{"compound": "Sn₃NiPd₂La₃(101̄0) slab", "space_group": "P6̄2m", "system": "thickness t = 13.1 Å", "method": "r²SCAN", "density of states within about 0.2 eV of the Fermi level [states/eV per atom]": 0.479}